Simulation summary

formula & space group & functional & mean distance from the O site to its first shell of neighbours [Å] \\
\hline
monoclinic ordered Mg0.5Hg0.5O5 & C2/m & PBEsol & 2.000 \\